tetragonal calcium molybdate (001) grown on tetragonal K2HgO2(001) by r2SCAN+rVV10 with HSE06 band edges -> valence offset (film less substrate) -1.63 eV, conduction offset (film less substrate) -0.101 eV
P4/nmm BiOCl(001) on Cmc21 SrBi2Ta2O9(100) by r2SCAN+rVV10 with HSE06 band edges -> valence offset (film less substrate) -0.267 eV, conduction offset (film less substrate) -0.640 eV
tetragonal cadmium silicon arsenide (110) grown on orthorhombic barium titanate (010) by r2SCAN+rVV10 with HSE06 band edges -> valence offset (film less substrate) 3.36 eV, conduction offset (film less substrate) 1.30 eV
perovskite yttrium chromite (001) grown on palmierite-type strontium orthovanadate (01-12) by r2SCAN+rVV10 with HSE06 band edges -> valence offset (film less substrate) 2.18 eV, conduction offset (film less substrate) 1.38 eV
tetragonal terbium oxytelluride (101) grown on tetragonal barium triselenide (100) by r2SCAN+rVV10 with HSE06 band edges (remark: 4f levels left out) -> valence offset (film less substrate) 1.47 eV, conduction offset (film less substrate) 1.38 eV
tetragonal Sr4As2O(001) grown on cubic barium zirconate (100) by r2SCAN+rVV10 with HSE06 band edges -> valence offset (film less substrate) 3.52 eV, conduction offset (film less substrate) 0.584 eV
P-4m2 InGaP2(100) [zincblende (110)] on Pnnm OsP2(101) by r2SCAN+rVV10 with HSE06 band edges -> valence offset (film less substrate) -0.543 eV, conduction offset (film less substrate) -0.140 eV
silica(001) [P41212] grown on cubic calcium oxide (100) by r2SCAN+rVV10 with HSE06 band edges -> valence offset (film less substrate) -0.352 eV, conduction offset (film less substrate) 1.89 eV
orthorhombic cobalt sulfarsenide (100) grown on hexagonal tungsten diselenide (0001), lattice match 2 by r2SCAN+rVV10 with HSE06 band edges -> valence offset (film less substrate) -0.770 eV, conduction offset (film less substrate) -0.402 eV
rhombohedral Ba2PCl(01-12) grown on orthorhombic bismuth trifluoride (101), lattice match 2 by r2SCAN+rVV10 with HSE06 band edges -> valence offset (film less substrate) 5.66 eV
silicon carbide (110) [F-43m] grown on rhombohedral calcium cyanamide (01-12) by r2SCAN+rVV10 with HSE06 band edges -> valence offset (film less substrate) 1.33 eV, conduction offset (film less substrate) -1.30 eV
orthorhombic indium monosulfide (100) grown on trigonal calcium iodide (0001), lattice match 2 by r2SCAN+rVV10 with HSE06 band edges -> valence offset (film less substrate) -0.378 eV, conduction offset (film less substrate) -2.77 eV